Crystal & Symmetry & Functional & Mean ε2 over 800–2500 nm (interband only, no Drude term) \\
\hline
ScZr2Ni3Al3 & Amm2 & DFT (r2SCAN) & 28 \\
Mg2Cu3Au4 & C2/m & DFT (r2SCAN) & 43 \\
Ba2Zn4GaSi3 & P-4m2 & DFT (r2SCAN) & 22 \\
Nb4AlB & P4/mcc & DFT (r2SCAN) & 39 \\
Ti3ReRh2 & P4/mmm & DFT (r2SCAN) & 30 \\
La2P3 & R-3m & DFT (r2SCAN) & 19 \\
ordered Na0.5Li1.5Ge & Pnma & DFT (r2SCAN) & 7.9 \\
TaGeSi & P3212 & DFT (r2SCAN) & 20 \\